Calculated properties

Task: estimate the r2SCAN result for GaAl2In2P4As [Imm2] (remark: doubtful).
Answer: me* 0.38 m₀

Q: What does BLYP give for Sr3PN [Cm]?
A: The me* is 0.26 m₀.

Task: estimate the vdW-DF-C09 result for NaIBr6 [R-3] (remark: doubtful).
Answer: me* 1.38 m₀

Task: estimate the r2SCAN result for GaCo2LiS4 [I-42m].
Answer: me* 1.64 m₀

Task: estimate the PBEsol result for Al2AsSb [Pmn21].
Answer: me* 0.22 m₀

Task: estimate the PBEsol result for Sc2PbSnO6 [R3].
Answer: me* 0.75 m₀

Q: What does r2SCAN give for SrAg2I4 [C2/m]?
A: The me* is 0.30 m₀.

Q: What does PBEsol give for ThNa2K2S4 [C2/m] (remark: doubtful)?
A: The me* is 1.06 m₀.

Q: What does WC give for SnCaO2S [P4mm]?
A: The me* is 0.15 m₀.

Task: estimate the r2SCAN+D4 result for Bi3Cs3Se5S [Cm].
Answer: me* 0.21 m₀

Q: What does LDA give for Rb2K3LiO2Te [Pmm2]?
A: The me* is 0.36 m₀.

Q: What does r2SCAN give for CaBaSe2O6 [R-3]?
A: The me* is 1.91 m₀.

Task: estimate the r2SCAN+rVV10 result for SnSi7C8 [P-4m2] (remark: doubtful).
Answer: me* 0.35 m₀

Q: What does r2SCAN give for Rb2AsCl5 [I4mm] (remark: doubtful)?
A: The me* is 0.86 m₀.

Q: What does r2SCAN give for Al2Ga2AsSb3 [Pmm2]?
A: The me* is 0.13 m₀.

Task: estimate the r2SCAN result for VAlO4 [C2/m] (remark: doubtful).
Answer: me* 3.65 m₀